formula	symmetry	case	method	remark	isotropic ¹¹⁵In hyperfine coupling a [MHz]	axial ¹¹⁵In hyperfine coupling b (A∥ = a + 2b) [MHz]
bixbyite indium oxide	-	Os_In, charge +3, spin 1, on the In site with 6 O at a mean 2.19 Å, about C2 symmetry, nucleus: In with 6 O at 2.10 to 2.34 Å, 3.41 Å from the atom with the most spin, mean of 2 alike	hybrid DFT (HSE06)	the isotropic part lacks core polarization	47.5	3.64
InGaZnO4	P2/m	Li on Zn's site next to interstitial F, Ga and Zn ordered in rows, charge -1, spin 1/2, about C1 symmetry, nucleus: In with 6 O at 2.14 to 2.23 Å, 5.04 Å from the atom with the most spin	r2SCAN on HSE06 geometries	the isotropic part lacks core polarization	-4.93	0.18
zinc-blende indium phosphide	-	Au_In, charge +1, spin 3/2, about Td symmetry, nucleus: In with 4 P at 2.56 to 2.57 Å, 8.33 Å from the atom with the most spin, mean of 12 alike	hybrid DFT (HSE06)	the ground state is unsure; the isotropic part lacks core polarization	-2.03	0.69